Computed values

1. c-BN, O–C complex (O$_\text{N}$–C$_\text{B}$), charge +1, spin 1/2, about C3v symmetry, nucleus: B with 4 N at 1.56 Å, 4.84 Å from the atom with the most spin, mean of 3 alike: r2SCAN on HSE06 geometries e²qQ/h for ¹¹B -0.09 MHz, N↑ − N↓ in the atom's Voronoi cell 0.002 electrons